Simulation summary

Ti3Pd4In2 (#164), (10-10) face, 7.7-Å-thick slab by HSE06 hybrid DFT => calculated E_gap 0.00 eV
Cd2OSe (#122), (110) face, 3.9-Å-thick slab by HISS => calculated E_gap 3.37 eV
TiPtAu (#129), (110) face, 9.5-Å-thick slab by TM => calculated E_gap 0.00 eV
SrCd2, (110)-cut slab, thickness ≈ 11 Å, Zn substituted for the outermost Cd by HSE06 hybrid DFT => calculated E_gap 0.00 eV
CoAlCl6 (#5), 2D sheet, 3-layer slab by HISS => calculated E_gap 4.21 eV
InAl3P2Sb2 (#5) by MS2 => calculated E_gap 1.50 eV
SrRu2Ge2 (#139) by DFT (PBEsol) (remark: doubtful: it relaxed to a cell whose proportions differ from the given one's by over 8%) => calculated E_gap 0.00 eV
Hf4NbC2N3 (Cm), (010) surface, 9.0 Å film by HSE06 hybrid DFT => calculated E_gap 0.00 eV
TaWReS6 (Cm), sheet, 2 layers by HSE06+D3(BJ) => calculated E_gap 1.41 eV
Ti5Ru4Ga (P4/mmm), (110) surface, 8.7 Å film by DFT-LDA => calculated E_gap 0.00 eV
Hf3Zr3GaBi2 (#189), (10-10) face, 19.7-Å-thick slab by r2SCAN-L => calculated E_gap 0.00 eV
NaAg2Cl3 (#139), (100) face, 5.8-Å-thick slab by DFT (PBEsol) => calculated E_gap 1.50 eV